Computed values

Compound & Space group & Case & Method & Result \\
\hline
Sn$_{4}$Ge$_{9}$Si$_{3}$ & P3m1 & +3% uniaxial strain along [0001], other dimensions held & GFN1-xTB (tight binding) & energy relative to the unstrained cell 8.242 meV/atom; uniaxial stress, positive in tension 3.203 GPa \\
Ti$_{2}$PtNiSi$_{2}$ & Pmn2$_{1}$ & - & SevenNet-l3i5 (machine-learned potential) & volume 14.2 Å³ per atom \\